First-principles data

When HfO2:Ti with a 3-fold V_O beside the dopant (Δμ(O) = −3 eV) is calculated with VASP (PBEsol, Makov-Payne), the thermal depth of the first trapped electron is 1.45 eV, the relaxation energy of the first added electron is 0.955 eV and the E_b is 0.485 eV.